DFT results

A Zn atom (bonded to 5 O; to 4 O without the defect; 3.46 Å from the defect) at interstitial H (charge -1; as H on metal; nearest metals Zn at 1.7 Å, In at 1.9 Å, Zn at 2.7 Å, In at 2.9 Å and Ga at 3.3 Å) in amorphous-phase InGaZnO4 was studied in r2SCAN (remark: not checked against measurements; a learned potential made the glass; usually not the lowest form at this charge; includes a lasting rearrangement of the glass; without the cell's charged background, about 0.2 eV higher per unit of positive charge; with the core hole its sign may differ), where its Zn 1s BE shift (initial state only) vs. mean Zn BE of the defect-free film equals 0.12 eV and its initial-state Zn 1s core-level shift (CLS) from the same atom's binding energy in the pristine structure equals -0.15 eV.